{"formula": "orthorhombic Ag₃NbS₄", "sg": "Pmn2₁", "xc": "r²SCAN", "formation energy [eV atom⁻¹]": -0.55}
{"formula": "CsCl-type SrTe", "xc": "r²SCAN+rVV10", "formation energy [eV atom⁻¹]": -1.79}
{"formula": "hexagonal Ti₃Nb₂Si₃", "sg": "P6₃/mcm", "xc": "r²SCAN", "formation energy [eV atom⁻¹]": -0.72}
{"formula": "Sc4O4SeS", "sg": "P-6m2", "xc": "r²SCAN+rVV10", "formation energy [eV atom⁻¹]": -3.34}
{"formula": "rhombohedral Ca₃Ni₇In₂", "sg": "R3m", "xc": "r²SCAN", "formation energy [eV atom⁻¹]": -0.17}
{"formula": "BaCN2", "sg": "Pa-3", "xc": "r²SCAN+rVV10", "formation energy [eV atom⁻¹]": -0.97, "experiment": "BaCN2 (phase not stated): formation enthalpy = -63.6 kcal/mol (298 K)"}
{"formula": "tetragonal TiCoGa₅", "sg": "P4/nmm", "xc": "r²SCAN", "formation energy [eV atom⁻¹]": -0.28}
{"formula": "rhombohedral CaPd₃", "sg": "R3̄m", "xc": "r²SCAN", "formation energy [eV atom⁻¹]": -0.57}
{"formula": "tetragonal SrNd₄S₅F₄", "sg": "P4/nmm", "xc": "r²SCAN", "formation energy [eV atom⁻¹]": -3.19}
{"formula": "half-Heusler TiPtSn", "sg": "F-43m", "xc": "r²SCAN+rVV10", "formation energy [eV atom⁻¹]": -0.93}
{"formula": "UAs2", "sg": "P4/nmm", "xc": "r²SCAN", "formation energy [eV atom⁻¹]": -0.89, "experiment": "formation enthalpy = -252 kJ/mol (298 K)"}
{"formula": "L10 PdCd", "xc": "GGA-PBEsol", "formation energy [eV atom⁻¹]": -0.43}